Calculated properties

Task: estimate the r2SCAN result for La6PtAu5 (space group Immm, No. 71).
Answer: intraband plasma frequency 4.31 eV, r.m.s. Fermi speed 4.92 ×10⁵ m/s, figure of merit ρ_0λ 14.1 ×10⁻¹⁶ Ω m², smallest intraband plasma frequency 3.98 eV, ω_p,max 4.52 eV and ρ × λ (best axis) 13.3 ×10⁻¹⁶ Ω m²

Task: estimate the r2SCAN result for La2CoPt3As4 (space group P-4m2, No. 115).
Answer: intraband plasma frequency 3.18 eV, r.m.s. Fermi speed 5.91 ×10⁵ m/s, figure of merit ρ_0λ 30.9 ×10⁻¹⁶ Ω m², smallest intraband plasma frequency 2.23 eV, ω_p,max 3.56 eV and ρ × λ (best axis) 24.6 ×10⁻¹⁶ Ω m²

Q: What does r2SCAN give for Pd3Zn (space group I4/mmm, No. 139)?
A: The intraband plasma frequency is 4.42 eV, the r.m.s. Fermi speed is 3.37 ×10⁵ m/s, the figure of merit ρ_0λ is 11.3 ×10⁻¹⁶ Ω m², the smallest intraband plasma frequency is 3.21 eV, the ω_p,max is 4.92 eV and the ρ × λ (best axis) is 9.42 ×10⁻¹⁶ Ω m².

Task: estimate the r2SCAN result for Ba6ZnIn5 (space group Cmmm).
Answer: intraband plasma frequency 3.43 eV, r.m.s. Fermi speed 4.82 ×10⁵ m/s, figure of merit ρ_0λ 22.9 ×10⁻¹⁶ Ω m², smallest intraband plasma frequency 3.27 eV, ω_p,max 3.55 eV and ρ × λ (best axis) 20.7 ×10⁻¹⁶ Ω m²

Q: What does r2SCAN give for Hf4AlGeN2 (space group P-6m2, No. 187)?
A: The intraband plasma frequency is 4.62 eV, the r.m.s. Fermi speed is 6.18 ×10⁵ m/s, the figure of merit ρ_0λ is 15.1 ×10⁻¹⁶ Ω m², the smallest intraband plasma frequency is 3.09 eV, the ω_p,max is 5.22 eV and the ρ × λ (best axis) is 12.7 ×10⁻¹⁶ Ω m².

Q: What does r2SCAN give for TiSb (space group P213)?
A: The intraband plasma frequency is 3.44 eV, the r.m.s. Fermi speed is 4.09 ×10⁵ m/s and the figure of merit ρ_0λ is 17.6 ×10⁻¹⁶ Ω m².

Q: What does r2SCAN give for CaMg2In3 (space group P63/mmc, No. 194)?
A: The intraband plasma frequency is 4.47 eV, the r.m.s. Fermi speed is 7.26 ×10⁵ m/s, the figure of merit ρ_0λ is 19.5 ×10⁻¹⁶ Ω m², the smallest intraband plasma frequency is 3.74 eV, the ω_p,max is 4.79 eV and the ρ × λ (best axis) is 17.7 ×10⁻¹⁶ Ω m².

Task: estimate the r2SCAN result for Nb10Si3B3 (space group Fmm2, No. 42).
Answer: intraband plasma frequency 2.67 eV, r.m.s. Fermi speed 4.12 ×10⁵ m/s, figure of merit ρ_0λ 30.2 ×10⁻¹⁶ Ω m², smallest intraband plasma frequency 2.61 eV, ω_p,max 2.74 eV and ρ × λ (best axis) 27.3 ×10⁻¹⁶ Ω m²

Q: What does r2SCAN give for MoAl5 (space group R-3c, No. 167)?
A: The intraband plasma frequency is 3.92 eV, the r.m.s. Fermi speed is 6.07 ×10⁵ m/s, the figure of merit ρ_0λ is 21.6 ×10⁻¹⁶ Ω m², the smallest intraband plasma frequency is 3.83 eV, the ω_p,max is 4.11 eV and the ρ × λ (best axis) is 19.9 ×10⁻¹⁶ Ω m².

Task: estimate the r2SCAN result for RuIr4Ga5 (space group P4/mmm, No. 123).
Answer: intraband plasma frequency 4.83 eV, r.m.s. Fermi speed 8.51 ×10⁵ m/s, figure of merit ρ_0λ 19.5 ×10⁻¹⁶ Ω m², smallest intraband plasma frequency 4.45 eV, ω_p,max 5.00 eV and ρ × λ (best axis) 17.9 ×10⁻¹⁶ Ω m²

Q: What does r2SCAN give for FePt3 (space group P63/mmc, No. 194)?
A: The intraband plasma frequency is 4.95 eV, the r.m.s. Fermi speed is 4.99 ×10⁵ m/s, the figure of merit ρ_0λ is 12.1 ×10⁻¹⁶ Ω m², the smallest intraband plasma frequency is 4.66 eV, the ω_p,max is 5.49 eV and the ρ × λ (best axis) is 10.1 ×10⁻¹⁶ Ω m².

Q: What does r2SCAN give for SrPt4B4 (space group I4/m, No. 87)?
A: The intraband plasma frequency is 3.67 eV, the r.m.s. Fermi speed is 5.85 ×10⁵ m/s, the figure of merit ρ_0λ is 22.0 ×10⁻¹⁶ Ω m², the smallest intraband plasma frequency is 2.98 eV, the ω_p,max is 4.77 eV and the ρ × λ (best axis) is 13.6 ×10⁻¹⁶ Ω m².